pseudomorphic Al0.25Ga0.75N/GaN(0001), added O atom (bonded to 4 Ga at 2.03 to 2.06 Å; 1.6 Å into the GaN from the interface at the Ga face (0001) of GaN) at an N vacancy with added O (charge +1; 1.6 Å into the GaN from the interface at the Ga face (0001) of GaN) in a stack | PBEsol ΔSCF on HSE06 geometries (remark: atoms' shifts narrowly missed their lab check; one small model of the interface; the alloy is an ordered stand-in) | O 1s BE referenced to the GaN VBM (calibrated to a single experimental peak) 531.06 eV
*MoO2Br2 → *MoO2Br + *Br on Mo(110) predosed with zinc to 14.3 atoms nm⁻², surface cell area 1.12 nm² | harmonic transition-state theory on r2SCAN+rVV10//rev-vdW-DF2 (remark: the same calculation in rev-vdW-DF2 missed its lab check on clean surfaces' barriers; may be too fast, as any rise to the separated fragments isn't counted) | log10 of the rate constant of the forward reaction in s⁻¹ at 200 °C 12.5 | log10 of the rate constant of the forward reaction in s⁻¹ at 300 °C 12.5 | log10 of the rate constant of the forward reaction in s⁻¹ at 400 °C 12.5
reaction Al(N(CH3)2)3* → Al(N(CH3)2)2* + N(CH3)2* on Al/Sc-terminated Al3Sc(111) precovered with 3.4 N(CH3)2 per nm², surface cell area 2.03 nm² | rev-vdW-DF2 (remark: this method missed its lab check on clean surfaces' barriers; the layer rearranges into a higher form than its reference, and a lower one may exist) | Ea from the adsorbed reactant 0.55 eV
oxygen interstitial (O_i) in the vicinity of the SiO2–4H-SiC(1-100) interface, z = 0.1 Å into a-SiO2 (z = 0 at interface 2), nearest bonded atoms 3 Si at q = +2 and 2 Si at q = -2 | TASK (remark: one site in one model; a metastable level in HSE06; its rebonding leaves an atom further out short of a bond; the same calculation in HSE06 missed its lab check) | position of the 0/-1 charge transition level relative to the valence-band maximum of 4H-SiC 2.60 eV
zircon-type hafnium silicate, F–P defect pair (F_O–P_Si), charge -1, spin 1/2, about C1 symmetry, nucleus: Si with 4 O at 1.66 to 1.74 Å and 1 P at 2.45 Å, 2.45 Å from the atom with the most spin | r2SCAN on HSE06 geometries (remark: this charge is never the stable one) | site spin magnetisation (Voronoi-cell integration) 0.032 electrons
alpha-quartz silica, As–Sn defect pair (As_Si–Sn_Si), charge 0, spin 1/2, about C1 symmetry, nucleus: O with 1 Si at 1.62 Å and 1 As at 1.79 Å, 1.79 Å from the atom with the most spin | HSE06 hybrid DFT (remark: this charge is never the stable one) | PAW-sphere p spin population of the atom 0.156 electrons
the reaction CH3NH* → CH2NH* + H* on Al-terminated Ni2Al3(10-11) | rev-vdW-DF2 (remark: not checked against measurements) | ΔE_rxn (species adsorbed separately) 0.06 eV
amorphous gallium-zinc oxide (1:2 Ga:Zn), O atom (bonded to 1 Ga and 2 Zn; to 2 Ga and 2 Zn without the defect; 3.40 Å from the defect) at an O vacancy (charge 0; the missing O was bonded to 2 Ga and 1 Zn; nearest metals Zn at 1.5 Å, Ga at 1.9 Å, Ga at 2.4 Å, Zn at 3.2 Å and Zn at 3.4 Å) | LAK on r2SCAN geometries (remark: such values missed their lab check; a learned potential made the glass) | NQCC C_Q for ¹⁷O 3.24 MHz
α-aluminum oxide (R-3c), Te dopant on an O site (Te_O), net spin moment: 1 μB for charge -1, 0 μB for charge -2 | HSE06 hybrid DFT (remark: one charge is never the lowest (negative U); from an extrapolated curve; such values missed their lab check) | structural relaxation energy of the q = -2 state from the atomic positions of the q = -1 state 1.58 eV | Huang–Rhys factor S for relaxation in charge state -2 from the geometry of charge state -1 22
copper dialuminide (CuAl2) (I4/mcm), Sn randomly substituted for Al, concentration 37% on the aluminum sublattice, 24.8 per 100 sites overall, frozen ions, orientationally averaged | r2SCAN + Kubo-Greenwood on PBEsol geometries | ρ_res 10.7 μΩ·cm | ρ_res/c (c = defect concentration) 0.43 μΩ cm per % of sites
zinc blende gallium phosphide, Cd–vacancy defect pair (Cd_Ga–V_P), minimum-energy configuration at every charge state | HSE06 hybrid DFT (remark: the spin is unsure; not checked against measurements) | ΔE_form at ε_vol = -1.5% (hydrostatic), q = -2, EF at VBM -119 meV | ΔE_form at ε_vol = +1.5% (hydrostatic), q = -2, EF at VBM 100 meV | strain-induced change in formation energy of the defect in charge state -2 with the Fermi level at the valence band maximum, most favourable orientation, (001) biaxial strain of -2% -705 meV | strain-induced change in formation energy of the defect in charge state -2 with the Fermi level at the valence band maximum, most favourable orientation, (001) biaxial strain of +2% -291 meV | formation energy at -1% strain under [110] uniaxial stress relative to the unstrained crystal, charge state -2, energetically most favourable orientation, Fermi level at the valence band maximum -260 meV | formation energy at +1% strain under [110] uniaxial stress relative to the unstrained crystal, charge state -2, energetically most favourable orientation, Fermi level at the valence band maximum -100 meV
O vacancy with added N near the amorphous Al2O3/amorphous In3GaZn2O8 interface, 0.4 Å from interface 2 on the amorphous Al2O3 side | r2SCAN meta-GGA (remark: one site in one model; shallow levels aren't counted; includes a wider rearrangement of the stack; a more oxidized form may be more stable) | stable charge state q at EF = EV (amorphous In3GaZn2O8) 5 e
Rh(C2H4)2* on Al/Rh-terminated RhAl(110) precovered with 4.0 Al(CH3)/nm², surface cell area 1.01 nm² | rev-vdW-DF2 (remark: an adsorbed state may be short-lived) | minimum adsorbate–surface Rh–Al distance 2.46 angstrom | shortest Rh(adsorbate)–Rh(surface) bond length 2.94 angstrom | largest Rh-C bond length inside the adsorbate 2.24 angstrom | longest C-C bond length in the adsorbate 1.41 angstrom
SiC (F-43m), in compression along [111], other stresses relaxed | r2SCAN meta-GGA | lateral strain normal to both the load axis and [1-10] at 0.8% axial compression 0.1 % | lateral strain normal to both the load axis and [1-10] at 2% axial compression 0.2 % | lateral strain normal to both the load axis and [1-10] at 4% axial compression 0.4 % | lateral strain normal to both the load axis and [1-10] at 6% axial compression 0.7 % | lateral strain normal to both the load axis and [1-10] at 8% axial compression 1.0 % | lateral strain normal to both the load axis and [1-10] at 10% axial compression 1.3 %
isolated slab with 8 metal-atom layers built from bulk non-polar Pbcn Hf0.5Zr0.5O2 in the (111) orientation, clean slab, Hf and Zr on alternating planes, indexed to a 4.9 × 5.7 × 5.2 Å bulk cell | r2SCAN+rVV10 (remark: this method missed its lab check; it may have no barrier to the lower form; only metastable) | bulk-referenced out-of-plane strain between cation planes 1 and 2 (labeled from the higher-vacuum-level side) -0.1 % | bulk-referenced out-of-plane strain between cation planes 2 and 3 (labeled from the higher-vacuum-level side) 0.4 % | bulk-referenced out-of-plane strain between cation planes 3 and 4 (labeled from the higher-vacuum-level side) 0.1 % | bulk-referenced out-of-plane strain between cation planes 4 and 5 (labeled from the higher-vacuum-level side) 0.1 % | bulk-referenced out-of-plane strain between cation planes 5 and 6 (labeled from the higher-vacuum-level side) 0.1 % | bulk-referenced out-of-plane strain between cation planes 6 and 7 (labeled from the higher-vacuum-level side) 0.1 %
In2O3 with an amorphous structure, O atom (bonded to 4 In; 2.94 Å from the defect) at interstitial H (charge -1; as a hydroxyl; nearest metals In at 2.6 Å, In at 2.7 Å, In at 2.9 Å, In at 3.2 Å and In at 3.2 Å) | LAK on r2SCAN geometries (remark: such values missed their lab check; a learned potential made the glass; metals trap two of the electrons, and in HSE06 such forms are almost never as stable as charge +1; includes a lasting rearrangement of the glass) | NQCC C_Q for ¹⁷O 2.34 MHz
Cl_i defect in amorphous In-Ga-Zn oxide, cation ratio In:Ga:Zn = 1:4:1, avg. over sites | HSE06 + transition-state theory with r2SCAN prefactors (remark: a learned potential made the glass; not checked against measurements; a lower hop is often missed; one hop doesn't show how mobile it is) | log10 of the lowest-barrier hop rate per second, charge -1, Cl moving to another site, at 100 °C -6.1 | log10 of the lowest-barrier hop rate per second, charge -1, Cl moving to another site, at 250 °C -0.6 | log10 of the lowest-barrier hop rate per second, charge -1, Cl moving to another site, at 400 °C 2.5
amorphous Ga-Zn oxide (Ga:Zn = 5:1), O atom (neighbours Ga at 1.82 Å (which has 4 O), Ga at 1.85 Å (4 O), Zn at 2.08 Å (4 O)), defect-free, quenched sample 7, 1 eV broadening, energy scale calibrated to ZnO's measured peak | LAK with a full core hole on r2SCAN geometries (remark: not checked against measurements; a learned potential made the glass) | maximum cross-section σ_max of the 1st of 2 O K-edge absorption peaks 1.36 Mb | absolute height of the 2nd of 2 peaks in the oxygen K-edge absorption spectrum 0.34 Mb
Cu2O (Pn-3m), Zn on Cu's site next to interstitial H, in its lowest form at each charge | HSE06 hybrid DFT (remark: the supercell may bias an open shell's anisotropy; not checked against measurements) | biaxial strain coefficient of the defect formation energy ((001) plane, tensile positive), lowest value over all orientations, charge state -1, Fermi energy at the valence-band edge -38 meV/% | upper bound over defect orientations of the formation energy change per unit tensile biaxial strain in the (001) plane, charge -1, Fermi level at VBM 27 meV/% | strain sensitivity of the defect formation energy under [110] uniaxial tensile stress, signed minimum over orientations (q = -1, Fermi level at VBM) -33 meV/% | max. dE_f/dε over orientations (uniaxial stress ∥ [110], tensile ε > 0, q = -1, EF = E_VBM) 31 meV/%
formation of BH2* and hfac* from BH2OC(CF3)(CHC(CF3)(O))* on the (100) facet of Rh, hfac: hexafluoroacetylacetonate | harmonic transition-state theory on rev-vdW-DF2 (remark: this method missed its lab check on barriers; a lower, chelated state may have been missed) | log10 of the rate constant of the forward reaction in s⁻¹ at 200 °C 6.7 | log10 of the rate constant of the forward reaction in s⁻¹ at 300 °C 7.8 | log10 of the rate constant of the forward reaction in s⁻¹ at 400 °C 8.5
S-on-N substitution near the SiO2/polar GaN interfaces, depth 3.9 Å in the GaN, Ga-polar (0001) face against SiO2, interface 1 | TASK (remark: one site in one model; shallow levels aren't counted) | equilibrium trap charge state with the Fermi level at Ev of GaN 1 e | most stable defect charge when the Fermi energy is at the bottom of the GaN conduction band -1 e
N2O adsorbed on bare Al(111), coverage 0.91 per nm², intact | r2SCAN+rVV10 (remark: at best metastable, as a reacted form is lower in r2SCAN+rVV10; some Bader basins are ill defined) | net charge of the adsorbed species by Bader partitioning -2.13 e
the reaction CH3CH2CH2CH2* → CH3CH2CHCH2* + H* on Ir(100) | harmonic transition-state theory on r2SCAN+rVV10//rev-vdW-DF2 (remark: the same calculation in rev-vdW-DF2 missed its lab check on barriers) | log10 of the rate constant of the forward reaction in s⁻¹ at 200 °C 11.5 | log10 of the rate constant of the forward reaction in s⁻¹ at 300 °C 11.7 | log10 of the rate constant of the forward reaction in s⁻¹ at 400 °C 11.9 | log10 kb (s⁻¹ per site, unit coverages) at 300 °C 4.8
orthorhombic Pca2_1 Hf0.5Zr0.5O2:La (6.25% of cation sites) with compensating vacancies on 1.56% and additional uncompensated vacancies on 1.56% of the O sites, 0 GPa, one Hf15Zr15La2O62 quasirandom supercell, spatially uniform +P to −P switching, tetragonal pathway | DFT-LDA (remark: not checked against measurements; an electronic state is unsure) | polarization reversal barrier 57.9 meV per formula unit | energy of the switched state relative to the initial state, with the dopant sites unchanged 46.0 meV per formula unit
amorphous indium-gallium oxide (1:2 In:Ga), O atom (bonded to 3 Ga; 2.79 Å from the defect) at an O vacancy (charge 0; the missing O was bonded to 3 Ga; nearest metals Ga at 1.5 Å, Ga at 1.6 Å, Ga at 2.6 Å, In at 3.1 Å and Ga at 3.4 Å) | r2SCAN meta-GGA (remark: not checked against measurements; a learned potential made the glass; with the core hole its sign may differ) | initial-state O 1s binding energy relative to the average for oxygen in the defect-free film 0.03 eV | initial-state ΔBE(O 1s) vs. the same atom without the defect -0.24 eV
Pt segregant at the Σ11 (113)[1-10] STGB in fcc Cu, 1 solute atom per 0.85 nm² | r2SCAN meta-GGA (remark: not checked against measurements) | surface binding energy of the solute relative to a substitutional site in bulk Cu, negative for binding, at the most stable site on either fracture surface -0.07 eV
amorphous Ga-Zn oxide (Ga:Zn = 1:1), O atom (bonded to 1 Ga and 2 Zn; 2.60 Å from the defect) at interstitial H (charge -1; as a hydroxyl; nearest metals Zn at 2.4 Å, Zn at 2.5 Å, Ga at 2.6 Å, Ga at 2.7 Å and Zn at 2.7 Å) | HSE06 on r2SCAN geometries (remark: such values missed their lab check; a learned potential made the glass; metals trap two of the electrons; includes a lasting rearrangement of the glass; the sign means little, as η is near 1) | NQCC C_Q for ¹⁷O -4.40 MHz
cubic Y2O3 (Ia-3), Mn on Y's site, on the Y site with 6 O neighbours at a mean 2.28 Å, net spin 4 μB at charge 0 and 5 μB at charge -1 | HISS (remark: the host also self-traps holes; such barriers missed their lab check, and real ones can be far lower) | Marcus hole-capture barrier, q = -1 0.16 eV
amorphous indium-gallium oxide (2:1 In:Ga), In atom (bonded to 6 O; 3.38 Å from the defect) at an O vacancy holding one H (charge +1; as H on metal; the missing O was bonded to 2 In and 1 Ga; nearest metals Ga at 1.9 Å, In at 2.1 Å, In at 2.2 Å, In at 3.4 Å and In at 3.6 Å) | HSE06 on r2SCAN geometries (remark: such values missed their lab check, which had only other elements; a learned potential made the glass; the sign means little, as η is near 1) | ¹¹⁵In quadrupolar coupling constant C_Q 321 MHz
ruthenium aluminide (RuAl) (Pm-3m), Rh diffusion by exchange with a vacancy, substituting for Al, as a complex with a vacant Al site | r2SCAN meta-GGA | net Bader charge of the Rh atom in the transition state -1.56 e | m_Rh at the TS 0 Bohr magnetons | saddle-point relaxation volume 3.4 Å³ | nearest rhodium-ruthenium distance at the transition state 2.54 angstrom | nearest rhodium-aluminum distance at the transition state 2.55 angstrom
F-covered GaN(0001) having three F atoms for each four uppermost Ga, etch step *GaF + *N + HF(g) + HF(g) → *GaF-F + *N-H + HF(g), where F is shared with Ga (HF splitting its H-F bond over GaF and N, with a second HF as the proton's relay), four-coordinate nitrogen site, initial bond distances to gallium 1.95, 1.97, 1.98 and 1.99 Å, 1.05 nm² cell | rev-vdW-DF2//r2SCAN+rVV10 (remark: not checked against measurements; other bonds change too; the polar slab has an unscreened field) | overall reaction energy, separated reactants to separated products -0.54 eV
germanium-doped P6₃mc InN with 2.78% substitution on the indium sublattice (8.9×10²⁰ dopant atoms/cm³), periodic charge-neutral doping, pristine r2SCAN lattice constants, SOC not included | TASK on r2SCAN geometries (remark: the same calculation in HSE06 missed its lab check) | theoretical bandgap shift upon doping, measured between the host-like band edges -0.071 eV